First-principles data

symmetrical tilt grain boundary (10-15)[1-210] in hcp titanium by DFT (PBEsol) (remark: not checked against measurements; the work of separation may be too high; may not be converged) -> work of separation of the interface 3.70 J/m²